[vdW-DF2] C₆H₅NH₂ on a clean IrO2(110) slab, molecular adsorption, coverage 0.83 nm⁻² (remark: the same calculation in r2SCAN+rVV10 missed its lab check; the thin slab distorts): ΔE_ads (negative means binding) = -2.68 eV
[ωB97M-V//ωB97X-D3(BJ)] gaseous SnMe2(NiPr2), name: (diisopropylamido)dimethyltin (remark: not checked against measurements): adiabatic electron affinity EA_ad = 1.77 eV
[HSE06 ΔSCF on r²SCAN+rVV10 geometries] SiO2(101) (α-cristobalite, single SiOH: 4.9 nm⁻²), C atom (in C10H10O3Sc; bonded to H and 2 C; C-C 1.35 to 1.49 Å) of the adsorbed product of the step O-Sc(C5H5)2* + O3 → O-Sc(C5H5)(C5H5O3)* (earlier: ScCp3 binds at O-H and loses Cp as CpH), coverage 0.61 × 10¹⁴ cm⁻² (remark: not checked against measurements; the product may have lower forms): core-level C 1s binding-energy shift (relative to C bonded to H, 2 C and Sc in gaseous ScCp3) = -0.52 eV
[r2SCAN meta-GGA] a-In–Ga–Zn–O with cation ratio In:Ga:Zn = 2:1:3, O atom (bonded to 1 In and 3 Zn; 3.41 Å from the defect) at an O vacancy holding one H (charge +1; as H on metal; the missing O was bonded to 2 In and 2 Zn; nearest metals Zn at 2.0 Å, In at 2.1 Å, In at 2.4 Å, Zn at 2.5 Å and Zn at 3.5 Å) (remark: such values missed their lab check; a learned potential made the glass): NQCC C_Q for ¹⁷O = 1.70 MHz, quadrupolar asymmetry = 0.51
[HSE06 at r²SCAN's lattice] sapphire (Al2O3), Mg_Al–C_O, charge 0, C1 symmetry, local vibrational mode: the only one (remark: its lab check passed, but had no case like this): harmonic wavenumber = 937 cm-1
[r²SCAN ΔSCF on r²SCAN+rVV10 geometries] hydroxyl-terminated bixbyite In2O3(111) with 3.4 bridging OH groups per square nanometer, Mg atom (in C5H5Mg; bonded to 5 C, and to 2 O of the surface) of the adsorbed product of the step O-H* + MgCp2 → O-Mg(C5H5)* + CpH, coverage 0.56 × 10¹⁴ cm⁻² (remark: its lab check passed, but had no case like this; its calibration, in a metal, may not carry over; the product may have lower forms): BE(Mg 2p3/2) relative to E_vac of the surface prior to adsorption (single-line experimental calibration) = 54.61 eV
[HSE06 on r²SCAN geometries] a-In–Ga–Zn–O with cation ratio In:Ga:Zn = 2:3:1, O atom (bonded to 1 In and 2 Ga; to 2 In and 1 Ga without the defect; 2.82 Å from the defect) at interstitial H (charge -1; as a hydroxyl; nearest metals Ga at 2.3 Å, Ga at 2.4 Å, In at 2.7 Å, In at 2.8 Å and In at 3.0 Å) (remark: such values missed their lab check; a learned potential made the glass; metals trap two of the electrons, and in HSE06 such forms are almost never as stable as charge +1; includes a lasting rearrangement of the glass): NQCC C_Q for ¹⁷O = 5.36 MHz
[DD-r²SCAN] hexagonal La2O3 (space group P-3m1, No. 164), N_O–Hf_La, lowest-energy configuration for each charge state (remark: the supercell may bias an open shell's anisotropy; not checked against measurements): min eig(Pij), elastic dipole tensor, q = -1, EF − E_VBM = 0 (positive for expansion) = -5.8 eV, intermediate principal value of the elastic dipole tensor (positive = expansive) for charge state -1, Fermi level at the VBM = -0.6 eV, highest principal component of the elastic dipole tensor, P_max (charge state -1, Fermi level at the valence band maximum, positive for expansion of the host) = 1.8 eV
[LAK ΔSCF on r²SCAN geometries] a-In–Ga–Zn–O with cation ratio In:Ga:Zn = 1:4:1, Ga atom (neighbours O at 1.80, 1.84, 1.88 and 1.90 Å; nearest metal Ga at 2.87 Å; 1.88 Å from the defect) at an O vacancy (charge +2; the missing O was bonded to 2 Ga and 1 Zn; nearest metals Ga at 1.9 Å, Zn at 2.1 Å, Ga at 2.6 Å, Ga at 3.4 Å and Ga at 3.4 Å) (remark: not checked against measurements; a learned potential made the glass; includes a lasting rearrangement of the glass; without the cell's charged background, about 0.2 eV higher per unit of positive charge): Ga 2p chemical shift in binding energy, referenced to the average of all Ga sites in the defect-free film = 0.36 eV
[RPBE//rev-vdW-DF2] reaction Si2H6* → 2 SiH3* on Ni/Si-terminated NiSi(010) (axes b < a < c): energy of the activated complex relative to the reactant in the gas phase = -0.22 eV
[HSE06 hybrid DFT] ordered Hf0.5Zr0.5O2 (space group Pc, No. 7), Ti_Hf–La_Hf, polar orthorhombic phase, Hf and Zr in alternate (001) planes, charge 0, spin 1/2, about C1 symmetry, nucleus: Zr with 7 O at 2.03 to 2.24 Å, 3.21 Å from the atom with the most spin (remark: hardly checked against measurements for such a metal; a lower, rearranged state exists; the isotropic part lacks core polarization): axial hyperfine parameter b of ⁹¹Zr (defined by A∥ = a + 2b) = -0.30 MHz
[LDA on r²SCAN+rVV10 geometries] free-standing (111) slab of polar orthorhombic (Pca21) HfO2 with 10 cation layers, bare slab, polar direction along c (remark: not checked against measurements; includes the effect of the field from its faces' net charge): slab energy in excess of the bulk crystal divided by the total area of both surfaces = 1.863 J/m2, total energy relative to the bulk m-phase (P21/c) = 309.8 meV per cation